{"formula": "copper cadmium arsenide (CuCd₄As₃)", "sg": "P-6m2", "xc": "rSCAN", "remark": "doubtful: it includes the strain energy of another functional's geometry", "formation energy from the elements [eV/atom]": 0.10}